Li2NbO6Ta (Fm-3m) by HSE06@PBE → theoretical minimum direct band gap 3.829 eV
S2W (P63/mmc), under biaxial strain of -1.2% in the (0001) plane by optB86b-vdW → E_strained − E_unstrained 5.079 meV/atom, average in-plane normal stress (+ tensile, − compressive) -3.708 GPa